{"compound": "magnesium beryllium selenide (MgBeSe₂)", "space_group": "Cm, no. 8", "system": "neutral Mg vacancy defect (site 2 of 2), 48-atom cell", "method": "r²SCAN", "net magnetic moment of the simulation cell (spin only) [Bohr magnetons]": 2, "maximum local spin moment [Bohr magnetons]": 0.266}